First-principles data

NbYO4 in No. 65 | MACE-MPA-0 (machine-learned potential) | bulk modulus 161 GPa
Rb4HI3 in No. 221 | PET-OMAD-S (machine-learned potential) | volume 46 Å³/atom